Computed values

Pt2GeSi, (100) film, about 7 Å thick (on the ordered crystal's own axes) by PBEsol => unit cell dimension a 5.708 angstrom, unit-cell edge length b 5.983 angstrom, average nearest-neighbour interatomic distance 2.401 angstrom, vertical distance between the top and bottom atoms 5.833 angstrom